First-principles data

- Co on an interfacial Si site (coincidence interface, Si-terminated CoSi2(111) / Ta-terminated WC-type TaN(0001)), single antisite per 0.86 nm², domain-matched 7:12 in surface cells, rotated 10.9°, residual strain of -2.2% and -2.2% in the TaN: DFT-r2SCAN (remark: not checked against measurements; an idealized interface, with no sites tried inside the TaN; the conductor would break within itself first) ΔE_seg (free surface) for an antisite atom moving from a bulk CoSi2 substitutional site onto the CoSi2 fracture surface, negative if bound -0.94 eV